First-principles data

| crystal | symmetry | system | functional | transition level above valence band (+3/+1) [eV] | transition level below conduction band (+3/+1) [eV] | transition level above valence band (+1/-1) [eV] | transition level below conduction band (+1/-1) [eV] |
|---|---|---|---|---|---|---|---|
| monoclinic SrCF | C2/m, No. 12 | point defect S(F) | r²SCAN with HSE06 band edges | 0.60 | 4.42 | 2.84 | 2.17 |